amorphous Al$_2$O$_3$ surface with an OH density of 7.2 nm⁻², diethyl disulfide adsorbed, surface cell area 1.11 nm²
functional: optB88-vdW//r²SCAN+rVV10
remark: not checked against measurements; one patch of a glass that a learned potential made; the slab has a lower form
molecular E$_{ads}$, negative for exothermic adsorption: -1.26 eV

bare Ru(0001), bis(ethylcyclopentadienyl)ruthenium adsorbed on a full inhibitor layer of 1,2-ethanedithiol (bound by ethanedithiol → C2H5S2* + ½ H2; 3.2 per nm²), less one molecule per cell,, 1.57 nm² cell
functional: rev-vdW-DF2//r²SCAN+rVV10
remark: not checked against measurements
molecular E$_{ads}$, negative for exothermic adsorption: -1.07 eV

amorphous HfO$_2$ surface with an OH density of 6.7 nm⁻², (cyclopentadienyl)tris(dimethylamido)zirconium adsorbed, surface cell area 1.19 nm²
functional: optB88-vdW//r²SCAN+rVV10
remark: not checked against measurements; includes a rearrangement of the surface; one patch of a glass that a learned potential made
molecular E$_{ads}$, negative for exothermic adsorption: -1.75 eV

amorphous SiO$_2$ surface with an OH density of 4.1 nm⁻², bis(cyclopentadienyl)dimethylhafnium adsorbed on a full inhibitor layer of acetic acid (bound by AcOH + OH* → C2H3O2* + H2O; 3.4 per nm²), surface cell area 1.45 nm²
functional: HSE06-D3(BJ)//r²SCAN+rVV10
remark: not checked against measurements; one patch of a glass that a learned potential made; the slab has a lower form
molecular E$_{ads}$, negative for exothermic adsorption: -0.80 eV

clean Mo(110) surface, tricarbonyl(trimethylenemethane)ruthenium adsorbed on a full inhibitor layer of aniline (bound by aniline → C6H6N* + ½ H2; 2.6 per nm²), less one molecule per cell,, surface cell area 1.54 nm²
functional: rev-vdW-DF2//r²SCAN+rVV10
remark: not checked against measurements; the adsorbed molecule has taken so much charge that it has all but reacted
molecular E$_{ads}$, negative for exothermic adsorption: -4.75 eV

clean W(110) surface, tricarbonyl(cycloheptatriene)molybdenum adsorbed on a full inhibitor layer of aniline (bound by aniline → C6H6N* + ½ H2; 2.0 per nm²), surface cell area 1.48 nm²
functional: rev-vdW-DF2//r²SCAN+rVV10
remark: not checked against measurements
molecular E$_{ads}$, negative for exothermic adsorption: -0.87 eV

clean Cu(111) surface, HfCl4 adsorbed on a full inhibitor layer of ethanethiol (bound by EtSH → C2H5S* + ½ H2; 6.1 per nm²), surface cell area 1.48 nm²
functional: optB88-vdW//r²SCAN+rVV10
remark: not checked against measurements
molecular E$_{ads}$, negative for exothermic adsorption: -0.42 eV

TiN(111) slab with NH groups filling all the positions that would continue the N sublattice, HfCl4 adsorbed, surface cell area 0.93 nm²
functional: r²SCAN+rVV10
remark: not checked against measurements
molecular E$_{ads}$, negative for exothermic adsorption: -1.57 eV